First-principles data

* Rh₃Al₂Be [P3̄m1]: PET-OMAD-S (machine-learned potential) transverse speed of sound in a polycrystal 3.453 km/s, elastic Debye temperature 496.2 K